Computed values

With DFT (r2SCAN), we obtain for ScZrN2 (R-3m) a cell parameter a of 3.210 Å and a length of lattice vector c of 15.75 Å.
Calculations on a neutral Sb-on-As antisite (site 1 of 4) in InGa6As4Sb3 (P1) (28-atom cell, from the pure elements) with mBEEF (remark: doubtful: it includes the strain energy of another functional's geometry) yield a defect formation energy of 0.5 eV.
With hybrid DFT (HSE06), we obtain for Ag substituting for Al in Ta4AlC3 (P63/mmc) (25% Ag) a DOS within ~0.4 eV of E_F of 0.268 states/eV per atom.
With DFT (r2SCAN), we obtain for CrAsSe (Pca21) a max. atomic spin moment m_s of 3.071 μB.
With mBEEF, we obtain for Mg substituting for Be in BeCdSn2As4 (I-42m) (1 in 5) (remark: doubtful: it includes the strain energy of another functional's geometry) a substitutional energy of -0.3 eV.
With hybrid DFT (HSE06), we obtain for tetragonal SrAg6As2 (P4/mmm, tetragonal) a DOS within ~0.4 eV of E_F of 0.260 states/eV per atom.
With DFT (r2SCAN), we obtain for tetragonal Zr2AsN(1 1 0) surface (P4/mmm, tetragonal) (7.6 Å slab) (remark: doubtful) a DOS within ~0.2 eV of E_F of 0.510 states/eV per atom.
Calculations on a neutral Ag-on-Au antisite (site 1 of 2) in Ba8Au5Ag (I-4) (28-atom cell) with DFT (r2SCAN) yield a DOS within ~0.4 eV of E_F of 0.795 states/eV per atom.
Calculations on neutral Vac_{Hf} in hexagonal CaHfCu4Al2 (P-6m2, hexagonal) (relative to the pure elements, supercell of 32 atoms) with AM05 (remark: doubtful: it includes the strain energy of another functional's geometry) yield a defect formation energy of 2.8 eV.
With DFT-LDA, we obtain for tetragonal Ga2Al(0 0 1) surface (P4/mmm, tetragonal) (18.4 Å slab) a DOS within ~0.2 eV of E_F of 0.343 states/eV per atom.
With BEEF-vdW, we obtain for Si_{Ga} (site 2 of 3) in monoclinic In4Ga3AlSb8 (Cm, monoclinic) (site fraction 1/6) (remark: doubtful) a substitutional energy of 1.2 eV.
With OFR2, we obtain for Br substituting for Te (site 1 of 2) in Y8Bi3SbTe4 (R-3m) (1 in 8) (remark: doubtful: it includes the strain energy of another functional's geometry) a substitutional energy of 0.7 eV.
Calculations on Be_{Si} (site 2 of 2) in coesite (SiO2) (site fraction 1/8) with DFT (PBEsol) yield a computed largest gap near E_F of 5.067 eV and a computed electronic gap between occupied and empty levels of 0.048 eV. Experimentally, undoped SiO2 (phase not stated) has a band gap of 9.0 eV (300 K).
With hybrid DFT (HSE06), we obtain for Sn substituting for Al (site 1 of 3) in Y2IrPt3Al4 (P-4m2) (1 in 16) a DOS within ~0.4 eV of E_F of 0.430 states/eV per atom.
With PET-MAD-S 1.6 (machine-learned potential), we obtain for Cl_{Se} (site 2 of 4) in rhombohedral Cd5Hg3S4Se4 (R3m, rhombohedral) (site fraction 1/12) a substitutional energy of -0.6 eV.
Calculations on SrCaPt6Ga4 (P6/mmm) with DFT (r2SCAN) yield an elastic constant C44 of 63.27 GPa, an energy relative to the composition-weighted average of SrPt3Ga2 and CaPt3Ga2 in their P6/mmm forms of 1.046 meV per atom, a Hill-averaged Poisson ratio of 0.288, a polycrystalline longitudinal sound velocity of 4.475 km s⁻¹, a transverse wave speed c_T in a polycrystalline solid of 2.440 km s⁻¹ and a Debye temperature Θ_D from the average sound velocity of 308.8 K.
Calculations on tetragonal Ta4In(0 0 1) surface (I4/m, tetragonal) (3.5 Å slab) with DFT (r2SCAN) yield a surface energy of 2.3 J/m^2.
With hybrid DFT (HSE06), we obtain for monoclinic Ca2LaTaO6(0 1 0) surface (C2/m, monoclinic) (11.7 Å slab) a nearest-neighbor distance averaged over all atoms of 2.091 Å, an extent of the slab's atomic coordinates along the surface normal of 11.09 Å and a shortest nearest-neighbor distance of 1.837 Å.
With HISS, we obtain for the (110) surface of TaMn2Si (Fm-3m) (8.2 Å film) a computed electronic band gap of 0.0 eV.
With r²SCAN+rVV10, we obtain for In_{W} in hexagonal Ta2NbWS8 (P-6m2, hexagonal) (site fraction 1/4) a cell parameter a of 3.328 Å, a length of lattice vector c of 24.62 Å, an average distance from the dopant site to its 6 nearest neighbors of 2.574 Å and a relative change in volume per atom of 2.180 %.
Calculations on monoclinic InGa2AlO6(0 0 1) surface (C2/c, monoclinic) (10.4 Å slab) with DFT-LDA (remark: doubtful: it includes the strain energy of another functional's geometry) yield a surface energy of 1.6 J/m^2.
With r²SCAN+SOC, we obtain for monoclinic Y4AgSeS2 (P2/m, monoclinic) a DOS within ~0.4 eV of E_F of 0.512 states/eV per atom.
With hybrid DFT (HSE06), we obtain for neutral Sb_{Ti} (site 1 of 2) in hexagonal Ti4SiC2Sb (P-6m2, hexagonal) (supercell of 32 atoms) a DOS within ~0.4 eV of E_F of 0.398 states/eV per atom.
With DFT (PBEsol), we obtain for Ag_{Ta} in trirutile NiTa2O6 (with 12.5% silver) (remark: doubtful: the moment doesn't fit the electron count, so bands are partly filled on this k-mesh) a total spin magnetic moment of the cell of 5.708 μB and a max. atomic spin moment m_s of 1.520 μB.
With DFT (r2SCAN), we obtain for tetragonal Cr8BC3 (P422, tetragonal) (remark: doubtful: the reference from which the result counts may be unsound) an E_form of 0.1 eV/atom.
Calculations on In_{Zn} in monoclinic Cd3ZnSe3Te (Pm, monoclinic) (site fraction 1/4) with PET-OMat-S (machine-learned potential) yield a substitutional energy of 0.6 eV.
With DFT (PBEsol), we obtain for a thin (100)-oriented layer of AuIn3 (t ≈ 10 Å, outermost In atoms replaced with Sn) a nearest-neighbor distance averaged over all atoms of 2.798 Å, a geometric thickness (center to center of the outermost atoms) of 8.559 Å and a substituent–host NN distance in the slab of 2.754 Å.
With DFT (r2SCAN), we obtain for Pb_{Al} in B2 IrAl (Pm-3m, cubic) (with 3.12% lead) a DOS within ~0.4 eV of E_F of 0.390 states/eV per atom.
Calculations on rhombohedral Ni3Al3Ga (R-3m, rhombohedral) with DFT (r2SCAN) yield an E_form of -0.5 eV/atom.
With DFT (r2SCAN), we obtain for orthorhombic Ba3CaTe2Se2 (Cmmm, orthorhombic) (remark: doubtful) a CBM effective mass of 0.39 m_0.
Calculations on Y_{Ag} in alpha′-Ag3In (site fraction 1/24) with hybrid DFT (HSE06) yield a DOS within ~0.4 eV of E_F of 0.288 states/eV per atom.
With DFT (PBEsol), we obtain for trigonal HfZr3Sb2As2 (P3m1, trigonal) a DOS within ~0.4 eV of E_F of 0.305 states/eV per atom.